* triclinic AuCoF6 in P-1: HSE06 highest spin moment of any atom 3.173 Bohr magnetons
* FePt2Au in P4/mmm, (110) surface, 5.9 Å film: PBEsol nearest-neighbor distance averaged over all atoms 2.632 angstrom, film thickness measured between the outermost atomic centers 4.183 angstrom, minimum atomic pair distance r_min 2.543 angstrom
* tetragonal RhNiCu4 in P4/mmm, (110) facet, film thickness 7.3 Å: LDA (remark: doubtful) average DOS within approximately ±0.2 eV of the Fermi level 1.000 states/eV per atom
* cubic NbNiSn in F-43m, neutral niobium interstitial (Nb(i)), 24-atom cell, chemical potentials of the pure elements: r²SCAN E_form 1.84 eV